{"compound": "quartz (silica)", "space_group": "P3221", "system": "defect pair of Mg substituting for Si and B substituting for Si, charge -2, spin 1/2, about C1 symmetry, nucleus: O with 1 B at 1.45 Å and 1 Si at 1.59 Å, 2.3 Å from the atom with the most spin", "method": "r2SCAN on HSE06 geometries", "remark": "in a test radical the isotropic part was over 25% off the all-electron value", "isotropic ¹⁷O HFCC [MHz]": -19.6, "oxygen-17 anisotropic hyperfine constant b, defined by A∥ = a + 2b [MHz]": -12.6}
{"compound": "monoclinic HfO2", "space_group": "P21/c", "system": "Ni on Hf's site, charge 0, spin 1, about C1 symmetry, nucleus: O with 3 Hf at 2.04 to 2.18 Å, 4.02 Å from the atom with the most spin", "method": "PBEsol on HSE06 geometries", "remark": "the ground state is unsure; not a gapped ground state in this method", "isotropic ¹⁷O HFCC [MHz]": -3.18, "oxygen-17 anisotropic hyperfine constant b, defined by A∥ = a + 2b [MHz]": -5.38, "¹⁷O quadrupolar coupling constant CQ [MHz]": 1.08, "spin-up minus spin-down electron count in the atom's Voronoi cell [electrons]": 0.067}